Computed values

(111) surface of iridium with 25% of its fcc hollows occupied by oxygen in a 2×2 superstructure, surface Ir atom (bonded to 2 H, O and 9 Ir, and to C of the adsorbate; 0.9 Å below the adsorbate-free surface's top heavy atom) beside reacted Ta(NMe2)5 (split into C10H28N5Ta (on Ir and O) and 2 × H (on Ir)), coverage = 0.98/nm2 | PBEsol ΔSCF on r2SCAN+rVV10 geometries (remark: its lab check passed, but had no case like this; other products may be lower) | Ir 4f7/2 core-electron binding energy (CEBE) from EF on a scale anchored to one measured line: 60.78 eV | Ir 4f7/2 chemical shift referenced to the substrate's own Ir 4f7/2 line: -0.02 eV